Simulation summary

r²SCAN run on Ba4Ga2H2Li2P4S2Sr(1 1 0) surface (space group Imm2) finished: γ_surf = 0.8 J m⁻²
r2SCAN+U run on NiO8P2V (space group P21/m) finished: theoretical density = 3.73 g/cm3, E_compound − E_competing phases = 45 meV per atom
r2SCAN+U run on HfLu4Mo3O14 (space group R-3) finished: bulk elastic modulus = 198 GPa
r²SCAN run on LaMgO5Ta (space group P4/nmm) (remark: without LO-TO splitting) finished: top zone-centre optical mode = 960 cm⁻¹
r2SCAN+rVV10 run on BeIrSbS2 (space group Pca21) finished: shear modulus μ = 82 GPa, modulus of elasticity in tension = 203 GPa
HSE06 run on Ag2ZnSnTe4 (space group I-4) finished: calculated band gap E_g = 0.9 eV
HSE06 run on Ba3CeO6Ru (space group R-3c) finished: calculated band gap E_g = 1.7 eV
Meep, on r2SCAN+rVV10 with the gap of HSE06 run on Ba3O2Te (space group Pmmn) finished: wire-grid PER at 193 nm = 37.1 dB, wire grid polarizer transmission (193 nm) = 27 %
r2SCAN+rVV10 run on Ba2AuO3 (space group C2/m) finished: magnetization M = 0.0 μ_B/atom
Boltzmann equation in r2SCAN, with Nb's mass set to 180.9 run on BiNb2S6Ta (space group P6322), temperature: 300, mass of: Nb, mass: 180.9 finished: r2SCAN Boltzmann-transport lattice thermal conductivity κ_lat at room temperature, averaged over x, y and z, with the mass of one element artificially changed = 7.57 W/m-K, phonon thermal conductivity κ_ph in the highest-κ direction at room temperature, from the Boltzmann equation with r2SCAN and a modified mass for one element = 9.90 W/m-K, lowest directional κ_L at room temperature (r2SCAN, phonon BTE, mass of one element altered) = 2.90 W/m-K, lattice thermal conductivity anisotropy κ_max/κ_min at room temperature with one element's mass changed (BTE, r2SCAN) = 3.41, orientationally averaged lattice thermal conductivity κ_l at room temperature with monoisotopic elements and mass substitution on one species (Peierls–Boltzmann equation, r2SCAN) = 7.61 W/m-K, average frequency-normalised phonon broadening at room temperature from Boltzmann transport in r2SCAN with a modified mass for one element = 0.60 %
r2SCAN+rVV10 run on B4N4Zn (space group P-3m1) finished: optical transmission window width above the lowest-energy plasmon = 0.51 eV, photon-energy span of the hyperbolic band = 1.26 eV, C* = 15, CIE L* = 47, a* = -8, CIELAB yellow-blue coordinate b* = -12
r2SCAN+U run on KFe2SbO6 (space group R-3) finished: bulk elastic modulus = 62 GPa
r²SCAN run on Cu2Mg11Sb8 (space group P-1) finished: theoretical density = 3.94 g/cm3, E_compound − E_competing phases = 73 meV per atom, atomization energy per atom = 2.63 eV/atom
r2SCAN+U run on Ca2ZnFeSi4O12 (space group C2) finished: thermal-conductivity-weighted median phonon mean free path Λ_50 at room temperature (Boltzmann transport, r2SCAN with Hubbard U) = 14.8 nm, four-phonon scattering fraction for heat-carrying modes at room temperature from the Boltzmann transport equation with r2SCAN+U = 7.6 %
r²SCAN run on NbNi2Zn (space group Pmmn) finished: bulk elastic modulus = 193 GPa
HSE06 run on Be11Cd3Te14 (space group P-4m2) finished: calculated band gap E_g = 2.3 eV
r²SCAN run on MgNi (space group Pm-3m), (210) surface finished: γ_surf = 1.6 J m⁻²
r²SCAN run on Al2C2Ca (space group P-3m1) finished: theoretical density = 3.02 g/cm3, E_compound − E_competing phases = -87 meV per atom, atomization energy per atom = 5.25 eV/atom
r²SCAN run on MoReOs6 (space group P-6m2) finished: bulk elastic modulus = 404 GPa
r2SCAN+rVV10 run on CdNa4P2 (space group R-3m) finished: bulk elastic modulus = 27 GPa
r²SCAN run on AuTa5 (space group P4/mmm) finished: theoretical density = 17.06 g/cm3, atomization energy per atom = 7.23 eV/atom, D(E_F) = 0.867 per eV per atom
r2SCAN, from the optical spectrum run on L12 AlCu3 (space group Pm-3m) finished: intraband plasma frequency = 9.02 eV
HSE06 run on BeHgSe5Zn3 (space group P1) finished: calculated band gap E_g = 2.2 eV
r²SCAN run on ordered SnAs1.5P0.5 (space group Imm2) finished: average volume per atom = 27 A^3/atom
r2SCAN+U run on Bi2NiO6 (space group Pbcn) finished: theoretical density = 8.54 g/cm3, D(E_F) = 0.033 per eV per atom
r²SCAN run on Hf2Re4Si5 (space group Ibam) finished: theoretical density = 12.91 g/cm3, atomization energy per atom = 6.52 eV/atom, D(E_F) = 0.514 per eV per atom
r2SCAN+U run on NaNi3O6 (space group C2/m), temperature: 300 (remark: without scattering by spins) finished: r2SCAN+U Boltzmann-transport lattice thermal conductivity κ_l along the highest-κ direction at room temperature = 20.04 W/m-K, orientation-averaged κ_ph at room temperature with all elements monoisotopic (Boltzmann transport, r2SCAN with a Hubbard U correction) = 14.17 W/m-K, κ_L along a at room temperature (BTE, r2SCAN+U) = 20.04 W/m-K, b-axis κ_L at room temperature from the phonon BTE with r2SCAN+U = 19.84 W/m-K, κ_ph ∥ c (300 K, BTE, r2SCAN with Hubbard U) = 3.40 W/m-K
HSE06 run on Al3RbSb2Si (space group Ama2) finished: calculated band gap E_g = 0.3 eV
r²SCAN run on AsBO8Si2 (space group P-4) finished: average volume per atom = 13 A^3/atom
an independent-particle absorption spectrum (r2SCAN, shifted to HSE06's gap) run on B2HgO5Sr (space group P-1), gap: HSE06, wavelength: 589, thickness: 500 finished: calculated blueshift of the optical absorption onset from the electronic band gap = 0.75 eV, real part of the complex refractive index at 589 nm = 1.77, birefringence Δn at 589 nm = 0.207
HSE06 run on B2MoS4 (space group P63/mmc) finished: calculated band gap E_g = 1.9 eV
r²SCAN run on CuAuAs2Te2 (space group Cc) finished: formation energy = 0.0 eV/atom